- V₃Ru₅CuGe (space group R3̄m, no. 166): r2SCAN meta-GGA density 10.01 g cm⁻³, energy above the lowest-energy combination of other phases -15 meV per atom, cohesive energy per atom 5.67 eV atom⁻¹, DOS at the Fermi level 0.19 per eV per atom
- Ag₂BeSnS₄ (space group I4̄2m, no. 121): r2SCAN meta-GGA density 4.63 g cm⁻³, energy above the lowest-energy combination of other phases 36 meV per atom, cohesive energy per atom 3.59 eV atom⁻¹